First-principles data

O/Ru(0001) (14 L O$_2$ at 400 K) | kinetic Monte Carlo on BEEF-vdW (VASP, hop ceiling: 3, lattice side: 96) | oxygen coverage: 0.67 ML
site-to-site hopping of bismuth along the Si⁰–Si²⁺–O linkage at the SiO$_2$/Si(110) boundary (model A, entry 66, Si–Si bond of 2.34 Å, Si–O–Si bond angle of 151°) | HSE06 hybrid DFT | migration barrier E$_m$: 0.89 eV
O adsorbed on monolayer Pt on Ru(0001) after exposure to 100 L of O$_2$ at 300 K | kinetic Monte Carlo on the mean of r2SCAN and BEEF-vdW | oxygen coverage: 0.00 ML
Ir Σ5(210) GB with Cl substituting for Ir at the expanded site | HSE06 (our DFT code, on a learned potential's structure, coarse mesh) | per-defect segregation energy: -2.41 eV
Σ = 5 (100) twist boundary in copper with carbon occupying interstice 2 | r2SCAN meta-GGA | excess volume per unit grain boundary area: 0.504 Å | specific resistance γ$_R$: 0.566 fΩ m²
oxygen on Zr(0001), after 30 L of O2 at 300 K | the mean of r2SCAN and BEEF-vdW (remark: a bulk oxide is more stable) | adsorption energy of the last O atoms added: -4.82 eV | E$_{ads}$,avg(O): -5.69 eV
2× Mo Σ5(310) grain-boundary supercell with C inserted interstitially at site 1 | LDA (CP2K, on a learned potential's structure) | specific resistance γ$_R$: 1.023 fΩ m²
a (11-24) grain boundary in Ru with O in hole 2 | r2SCAN meta-GGA | per-defect segregation energy: -1.41 eV | excess volume per unit grain boundary area: 0.529 Å